Simulation summary

A Cl atom (bonded to Al; accepting an H bond from O; one of 2 alike) of intact adsorbed AlCl3 on α-cristobalite SiO₂(101) surface with 4.9 single silanol groups per nm² (adsorbed at a surface density of 0.61 × 10¹⁴ per cm²) was studied in PBEsol ΔSCF on r2SCAN+rVV10 geometries (remark: not checked against measurements), where its core-level Cl 2p3/2 binding-energy shift (relative to Cl bonded to Al in gaseous AlCl3) equals -1.42 eV.